crystal, symmetry, method, remark, intrinsic resistivity at 300 K [μΩ cm]
cubic Nb₃Pd intermetallic, "Pm3̄n, #223", PBEsol, doubtful, 244
ZrNb5N6, P-6m2, PBEsol, -, 22